Calculated properties

Crystal; Space group; Case; Functional; Remark; Energy of formation [eV]
NbNi4Al5; P4/mmm; neutral Ni vacancy (site 1 of 2), 40-atom cell, from the pure elements; MACE-MPA-0 (machine-learned potential); -; 1.18
Rh2CuSi; #123; neutral antisite Si on the Cu sublattice (Si_Cu), 32-atom simulation cell, with respect to the elemental phases; SevenNet-l3i5 (machine-learned potential); -; -1.41
Sc8C3O; R-3m; neutral C interstitial, 48-atom cell, from the pure elements; PBEsol; -; -1.44
La2Zn3MnGe4; P-4m2; neutral H interstitial, 30-atom cell, from the pure elements; HSE06; doubtful: it includes the strain energy of another functional's geometry; 0.72
MgNiSi; I4/mmm; neutral Si vacancy, 30-atom cell, from the pure elements; PBEsol; -; 1.76
Y2Ni4CuP3; #115; neutral antisite Y on the Cu sublattice (Y_Cu), 40-atom simulation cell, with respect to the elemental phases; PET-OMat-S (machine-learned potential); -; 1.17
CaPtP; #164; neutral Pt-site vacancy (V_Pt), 54-atom simulation cell, with respect to the elemental phases; PET-OMat-S (machine-learned potential); -; 1.68
In8PAs6Sb; Cm; neutral In vacancy (site 3 of 8), 32-atom cell, from the pure elements; PET-MAD-S 1.6 (machine-learned potential); -; 3.91
Hf2ZrS4Se2; #156; neutral interstitial S (S_i), 36-atom simulation cell, with respect to the elemental phases; rVV10; -; 1.14
Hf6CN; P-31c; neutral C interstitial, 32-atom cell, from the pure elements; optB88-vdW; doubtful: it includes the strain energy of another functional's geometry; -1.89
Hf4TaSe10; P-3m1; neutral Se vacancy (site 2 of 5), 45-atom cell, from the pure elements; r2SCAN+D3(BJ)-ATM; doubtful: it includes the strain energy of another functional's geometry; 4.09
Hf3Ru2Ir; #123; neutral Hf-site vacancy (V_Hf) (next to 8 Ru), 24-atom simulation cell, with respect to the elemental phases; MACE-MPA-0 (machine-learned potential); -; 3.66
Sc2VPt9; P4/mmm; neutral C interstitial, 24-atom cell, from the pure elements; PET-OMat-S (machine-learned potential); -; 2.14
Ba2AgIn3Sn4; P-4m2; neutral Ag-on-In antisite (5-fold site), 30-atom cell, from the pure elements; optB88-vdW; doubtful: it includes the strain energy of another functional's geometry; -0.43
Nb2NiAl3; #194; neutral antisite Al on the Nb sublattice (Al_Nb), 36-atom simulation cell, with respect to the elemental phases; HSE06; doubtful: it includes the strain energy of another functional's geometry; 1.56
Sr3Sn4Sb; #140; neutral antisite Sb on the Sn sublattice (Sb_Sn), 32-atom simulation cell, with respect to the elemental phases; r2SCAN; doubtful: it includes the strain energy of another functional's geometry; -0.41
Mg4Ta3MnN8; #166; neutral antisite Mn on the Ta sublattice (Mn_Ta), 32-atom simulation cell, with respect to the elemental phases; r2SCAN+rVV10; doubtful: it includes the strain energy of another functional's geometry; 1.83
RhPdCu6; #123; neutral antisite Rh on the Pd sublattice (Rh_Pd), 32-atom simulation cell, with respect to the elemental phases; MACE-MPA-0 (machine-learned potential); -; 0.57
Cs2SnCl6; P-3m1; neutral Cs interstitial, 27-atom cell, from the pure elements; r2SCAN; -; -0.61
ordered Cd0.75Zn0.25S0.5Te0.5; #6; neutral Cd-site vacancy (V_Cd) (site 1 of 3), 32-atom simulation cell, with respect to the elemental phases; MACE-MPA-0+D3(BJ) (machine-learned potential); -; 2.07
NbMo11Al4; #121; neutral antisite Nb on the Al sublattice (Nb_Al), 32-atom simulation cell, with respect to the elemental phases; PBEsol; -; 1.56
SrAgAl6; #123; neutral Ag-site vacancy (V_Ag), 32-atom simulation cell, with respect to the elemental phases; vdW-DF2; doubtful: it includes the strain energy of another functional's geometry; 0.32
Ir2RhAl3; #123; neutral antisite Al on the Ir sublattice (Al_Ir), 24-atom simulation cell, with respect to the elemental phases; HSE06; doubtful: it includes the strain energy of another functional's geometry; 3.03
UPTe; #139; neutral antisite Te on the P sublattice (Te_P), 30-atom simulation cell, with respect to the elemental phases; PET-OMat-S (machine-learned potential); -; 0.81
ordered BaIn2Ge0.5Sn1.5; #115; neutral antisite In on the Sn sublattice (In_Sn) (5-fold site), 30-atom simulation cell, with respect to the elemental phases; rev-vdW-DF2; doubtful: it includes the strain energy of another functional's geometry; -0.10
LaPd6In; #123; neutral La-site vacancy (V_La), 32-atom simulation cell, with respect to the elemental phases; r2SCAN; -; 5.32
MgLaPd2Ga; I-4m2; neutral Ga vacancy, 25-atom cell, from the pure elements; r2SCAN; -; 1.54
VNiP; #189; neutral antisite vanadium on the P sublattice (9-fold site), 27-atom simulation cell, with respect to the elemental phases; PBEsol; -; 3.53
LiInP2O7; #4; neutral O-site vacancy (V_O) (site 2 of 7), 44-atom simulation cell, with respect to the elemental phases; r2SCAN; -; 4.55
ScAl5N6; #157; neutral O at an interstitial site (O_i), 36-atom simulation cell, with respect to the elemental phases; LDA; doubtful: it includes the strain energy of another functional's geometry; 0.23
Sr6ZnIn; C2/m; neutral Sr-on-In antisite, 32-atom cell, from the pure elements; PET-OMat-S (machine-learned potential); -; 1.82
ZrWMoS6; -; neutral S vacancy (next to 2 Mo and 1 W) in a sheet, 27-atom cell, from the pure elements; r2SCAN; -; 3.09